Crystal & System & Method & Remark & Transition level above valence band of monolayer MoS2 (+1/0) [eV] \\
\hline
O vacancy near the a-HfO2/monolayer-MoS2 interface & layer: amorphous HfO2, distance from interface 2: 6.1 Å, bonded atoms: 3 Hf & HISS & one site in one model; one charge is only metastable; the same calculation in HSE06 missed its lab check & 3.32 \\